Computed values

| formula | space group | functional | result |
|---|---|---|---|
| NaV2O4 | C2/c | r2SCAN+U | magnitude of CQ(V) 5.43 MHz; frequency of the uppermost V NQR line 1.08 MHz |
| Ba5ZnGa2 | I4/mcm, No. 140 | r²SCAN | net magnetization 0.02 μB per atom |
| Ta10W | C2/m, No. 12 | r²SCAN | Ta 5d electron count per atom (filled states) 4.0; occupied Ta 5d band center relative to the Fermi level -1.78 eV; W 5d electron count per atom (filled states) 5.0; occupied W 5d band center relative to the Fermi level -1.94 eV |
| PbNp(PO4)2 | R-3, No. 148 | r2SCAN+U | Np 5f electron count per atom (filled states) 3.7; occupied Np 5f band centre relative to the VBM -0.73 eV; P 3p electron count per atom (filled states) 1.0; occupied P 3p band centre relative to the VBM -5.44 eV; O 2p electron count per atom (filled states) 4.9; occupied O 2p band centre relative to the VBM -3.12 eV |